Computed values

At the r²SCAN+rVV10 with HSE06 band edges level, Pnnm Ti2Se(110) on Fm-3m LiBr(110) (remark: this method failed a lab check: a barrier's change between two metals on one substrate) shows a Schottky barrier to the conduction band of 1.65 eV and a Schottky barrier to the valence band of 4.48 eV.